DFT results

| formula | symmetry | system | theory | remark | result |
|---|---|---|---|---|---|
| NiAs-type PtBi | P63/mmc | neutral Pt vacancy, 32-atom cell | DFT-LDA | - | average outward displacement of the defect's nearest neighbors -0.046 Å; largest host-atom relaxation distance 0.065 Å |
| W3MoS6Se2 | Cm | sheet, 1 layer | HSE | - | calculated lowest direct band-gap energy E_dir 2.249 eV |
| tetragonal BaNiS2 | P4/nmm, #129 | - | GGA-PBEsol | - | N(E) within ~0.2 eV of E_F 0.503 states/eV per atom |
| rhombohedral sodium bismuth sulfide | R-3m, #166 | neutral S antisite on the Bi site (SBi), 28-atom simulation cell | HSE06+D3(BJ) | - | calculated E_gap (HOMO-LUMO) 1.000 eV; net magnetic moment of the simulation cell (spin only) 1 μB; largest atomic spin magnetic moment 0.322 μB |
| trigonal HfSiC2 | P3m1, #156 | neutral C vacancy (VC) (site 4 of 6), 36-site supercell, all Δμ = 0 relative to the elemental phases | r²SCAN | - | formation energy 2.21 eV |
| monoclinic ordered Ga0.5Al0.5N | Cm, #8 | - | PBE+D3 | doubtful: it includes the strain energy of another functional's geometry | heat of formation -1.14 eV atom⁻¹ |
| CdSb-type zinc monoarsenide(010) surface | - | 3.7-Å-thick slab | PW91 | - | ionization energy 4.79 eV |
| NiAs-type chromium antimonide(10-10) surface | - | 10.3-Å-thick slab | GGA-PBE | doubtful: it includes the strain energy of another functional's geometry | specific surface energy 0.87 J/m² |
| HfSnS3Se | P3m1 | neutral S vacancy (site 2 of 3), 24-atom cell, from the pure elements | MACE-MPA-0+D3(BJ) (machine-learned potential) | - | formation energy 3.74 eV |
| germanium selenide | - | 2D form | r²SCAN | - | electron band mass 0.18 m_0 |
| tetragonal ordered SrZr0.5Ti0.5O3 | P4mm, #99 | - | GGA-PBE | - | calculated bandgap 2.61 eV |
| Bi3SbSeSTe4 | - | 2D form | GGA-PBEsol | - | cell length a 4.203 Å; cell length b 7.299 Å; thickness t measured between outermost atomic centres 7.451 Å |
| sphalerite-type cadmium selenide(110) surface | - | 12.9-Å-thick slab | PET-OMat-S (machine-learned potential) | - | specific surface energy 0.26 J/m² |
| In4AsP3 | P-43m | - | GFN1-xTB (tight binding) | - | compression modulus 64 GPa |
| monoclinic ordered GaTe0.25Se0.75 | P2/m, #10 | 2D form, N = 2 layers | PBEsol+D3(BJ) | - | ionization energy 5.25 eV |
| orthorhombic ordered Sc0.6In0.2Al0.2N(010) surface | Imm2, #44 | 4.5-Å-thick slab | PET-OMat-S (machine-learned potential) | - | specific surface energy 0.89 J/m² |